First-principles data

We ran r2SCAN+rVV10 on a t-Hf0.5Zr0.5O2 (100) slab in vacuum (P42/nmc, 8 cation layers) (indexed on a 3.6 × 3.6 × 5.2 Å cell, Hf and Zr in alternate planes, bare) (remark: not checked against measurements) and found that its energy of the crystal that it was cut from relative to the bulk monoclinic (P21/c) phase is 94.5 meV per cation. When a substrate-free HfO2 film with a thickness of 12 cation layers, cut parallel to the (001) plane of the polar Pca21 crystal (polar axis c, bare, faces named by its polarization as cut) is calculated with one-shot HSE06 on r2SCAN+rVV10 orbitals and geometries (remark: not checked against measurements), the energy of the crystal that it was cut from relative to the bulk monoclinic (P21/c) phase is 71.9 meV per cation. We ran PBEsol on r2SCAN+rVV10 geometries on a cubic ZrO2 (111) slab model (space group P-43m, 5 cation layers, no substrate) (in-plane lattice relaxed, with areas as cut, bare, held to its symmetry) (remark: not checked against measurements) and found that its energy of the crystal that it was cut from relative to the bulk monoclinic (P21/c) phase is 100.1 meV per cation.